| Formula | Symmetry | Method | Remark | Result |
|---|---|---|---|---|
| NaSbP2S6 | P21 | r2SCAN meta-GGA | - | density 2.79 g/cm³; energy above competing phases 5 meV/atom; cohesive energy 3.33 eV/atom |
| tetragonal intermetallic CaAu$_4$Cd$_2$ | I4/mmm | r²SCAN+rVV10 | - | volume 19.9 Å³/atom |
| orthorhombic lithium tin fluoride (Li$_2$SnF$_4$) | Immm | r²SCAN+rVV10 | - | net magnetic moment 0.00 μB/atom |
| cubic scandium iridium carbide (Sc$_2$Ir$_6$C) | Fm-3m | r²SCAN+rVV10 | - | calculated band gap 0.00 eV |
| LiAlH4 | P21/c | r2SCAN meta-GGA | - | strongest Raman line between 1500 and 3000 cm⁻¹ 1668 cm⁻¹; scattering efficiency of the strongest Raman line between 1500 and 3000 cm⁻¹ 579.3 10⁻⁹ per cm and steradian; scattering efficiency of all the Raman lines between 1500 and 3000 cm⁻¹, longitudinal ones aside 602.3 10⁻⁹ per cm and steradian; share of the strongest Raman line between 1500 and 3000 cm⁻¹ in the spectrum's area 66 % |
| HfNCl | Pmmn | r²SCAN+D4 | - | density 6.45 g/cm³; energy above competing phases 28 meV/atom |
| tetragonal ThCoBN | P4/nmm | isotropic Eliashberg theory in PBEsol | - | superconducting temperature by isotropic Eliashberg theory 0.0 K |
| CsCl-type VRu | - | r²SCAN+rVV10 | - | largest atomic moment 0.90 μB; magnetisation 0.34 T; size of the spin polarisation at Fermi level 69 %; lead of parallel spins over the best other order 41 meV per magnetic atom |
| cubic PtSbSe | P2$_1$3 | linear response in PBEsol | - | electron-phonon coupling λ 0.47 |
| langasite-type BNGS | - | r2SCAN meta-GGA | without LO-TO splitting | highest zone-center phonon frequency 998 cm-1 |
| rhombohedral perovskite barium cerate | - | HSE06, on the structure from r²SCAN | - | electronic permittivity in HSE06 4.42 |
| monoclinic CsHgSO$_4$ | C2/m | HSE06 hybrid DFT | - | calculated band gap 4.46 eV |